Calculated properties

compound & symmetry & theory & result \\
\hline
Y$_{3}$RhIr$_{2}$In$_{3}$ & P-62m & r²SCAN & unscreened Drude plasma energy 3.32 eV; minimum principal-axis bare plasma energy ħω_p,min 2.76 eV; lowest plasmon energy 13.56 eV; solar absorptance α$_{s}$ (opaque) 41 %; visible light transmittance of a 10 nm film 28 %; hyperbolic bandwidth 0.00 eV \\
PdCuAuIn & F-43m & r²SCAN & unscreened Drude plasma energy 8.40 eV; Q$_{LSP}$ (−ε′/ε″) at 633 nm 1.8; solar absorptance α$_{s}$ (opaque) 23 %; visible light transmittance of a 10 nm film 54 %; average interband contribution to Im(ε) in the 800–2500 nm range 3.7 \\